Calculated properties

orthorhombic Sc3Pt2Ga9 [Immm]; DFT-r2SCAN; field gradient Vzz (Pt): -4.36 ×10²¹ V/m²; field gradient's asymmetry (Pt): 0.19
CsAg2IrCl8 [P-1]; r²SCAN+rVV10; field gradient Vzz (Ag): 1.11 ×10²¹ V/m²; field gradient's asymmetry (Ag): 0.98
trigonal Pt2IrTe6 [P-31m]; r²SCAN+rVV10; field gradient Vzz (Pt): 8.96 ×10²¹ V/m²; field gradient's asymmetry (Pt): 0.00; field gradient Vzz (Ir): 9.68 ×10²¹ V/m²; field gradient's asymmetry (Ir): 0.00; quadrupole coupling size (Ir): 191 MHz; highest NQR line (Ir): 95.5 MHz
Ba3ZnRuIrO9 [P-3m1]; DFT-r2SCAN; field gradient Vzz (Ir): -13.4 ×10²¹ V/m²; field gradient's asymmetry (Ir): 0.41
monoclinic MnRh3Pt [P21/m]; DFT-r2SCAN; field gradient Vzz (Pt): 0.95 ×10²¹ V/m²; field gradient's asymmetry (Pt): 0.67
trigonal Ca6AgIn2 [P-3m1]; DFT-r2SCAN; field gradient Vzz (In): 5.26 ×10²¹ V/m²; field gradient's asymmetry (In): 0.00; quadrupole coupling size (In): 98.1 MHz; highest NQR line (In): 16.4 MHz
BaAu2Ga [Pmmn]; DFT-r2SCAN; field gradient Vzz (Au): 23.2 ×10²¹ V/m²; field gradient's asymmetry (Au): 0.21
tetragonal Fr2HgCl2F2 [I4/mmm]; r²SCAN+rVV10; field gradient Vzz (Hg): -25.3 ×10²¹ V/m²; field gradient's asymmetry (Hg): 0.00; quadrupole coupling size (Hg): 236 MHz; highest NQR line (Hg): 118 MHz
tetragonal Y5Fe2Au [I4/mcm]; DFT-r2SCAN; field gradient Vzz (Au): -0.11 ×10²¹ V/m²; field gradient's asymmetry (Au): 0.00; quadrupole coupling size (Au): 1.45 MHz; highest NQR line (Au): 0.727 MHz
trigonal NiPt2 [P-3m1]; DFT-r2SCAN; field gradient Vzz (Pt): 7.09 ×10²¹ V/m²; field gradient's asymmetry (Pt): 0.00
Cu2AgAu2Zn2 [C2/m]; DFT-r2SCAN; field gradient Vzz (Au): -0.93 ×10²¹ V/m²; field gradient's asymmetry (Au): 0.73; quadrupole coupling size (Au): 12.4 MHz; highest NQR line (Au): 6.71 MHz
Sc3CoIr2Sn3 [P-62m]; DFT-r2SCAN; field gradient Vzz (Ir): 31.4 ×10²¹ V/m²; field gradient's asymmetry (Ir): 0.00; quadrupole coupling size (Ir): 619 MHz; highest NQR line (Ir): 309 MHz
monoclinic Na3Sc2IrO6 [C2/m]; DFT-r2SCAN; field gradient Vzz (Ir): -5.96 ×10²¹ V/m²; field gradient's asymmetry (Ir): 0.04
Ba4AgInO [Cmcm]; DFT-r2SCAN; field gradient Vzz (Ag): -7.01 ×10²¹ V/m²; field gradient's asymmetry (Ag): 0.24; field gradient Vzz (In): 4.34 ×10²¹ V/m²; field gradient's asymmetry (In): 0.67; quadrupole coupling size (In): 80.9 MHz; highest NQR line (In): 13.0 MHz
Ba2Rh2Ga [R-3m]; r²SCAN+rVV10; field gradient Vzz (Ga): 7.82 ×10²¹ V/m²; field gradient's asymmetry (Ga): 0.00; quadrupole coupling size (Ga): 32.3 MHz; highest NQR line (Ga): 16.2 MHz
monoclinic PtAuSb4 [P21/c]; DFT-r2SCAN; field gradient Vzz (Pt): -4.75 ×10²¹ V/m²; field gradient's asymmetry (Pt): 0.31; field gradient Vzz (Au): -1.84 ×10²¹ V/m²; field gradient's asymmetry (Au): 0.80; quadrupole coupling size (Au): 24.3 MHz; highest NQR line (Au): 13.4 MHz
KAu2F7 [C2/c]; DFT-r2SCAN; field gradient Vzz (Au): -24.0 ×10²¹ V/m²; field gradient's asymmetry (Au): 0.69
orthorhombic Ca3Pt [Cmcm]; r²SCAN+rVV10; field gradient Vzz (Pt): 10.3 ×10²¹ V/m²; field gradient's asymmetry (Pt): 0.22
K2TlHgBr5 [Cmc21]; r²SCAN+rVV10; field gradient Vzz (Hg): -17.3 ×10²¹ V/m²; field gradient's asymmetry (Hg): 0.25; quadrupole coupling size (Hg): 162 MHz; highest NQR line (Hg): 82.0 MHz
trigonal Rh2PtZn3 [P-3m1]; DFT-r2SCAN; field gradient Vzz (Pt): 0.69 ×10²¹ V/m²; field gradient's asymmetry (Pt): 0.00
monoclinic Ag4AuSe2 [Cc]; DFT-r2SCAN; field gradient Vzz (Au): -23.0 ×10²¹ V/m²; field gradient's asymmetry (Au): 0.12; quadrupole coupling size (Au): 304 MHz; highest NQR line (Au): 152 MHz
tetragonal La2Nb2Ge2N [I4/mmm]; DFT-r2SCAN; field gradient Vzz (La): -2.71 ×10²¹ V/m²; field gradient's asymmetry (La): 0.00; quadrupole coupling size (La): 13.5 MHz; highest NQR line (La): 2.89 MHz; field gradient's asymmetry (Nb): 0.69
monoclinic Ca3Pt2Ga4 [C2/m]; DFT-r2SCAN; field gradient Vzz (Pt): -19.2 ×10²¹ V/m²; field gradient's asymmetry (Pt): 0.64
orthorhombic Sc3IrO7 [C2221]; DFT-r2SCAN; field gradient Vzz (Ir): 25.0 ×10²¹ V/m²; field gradient's asymmetry (Ir): 0.53; quadrupole coupling size (Ir): 494 MHz; highest NQR line (Ir): 258 MHz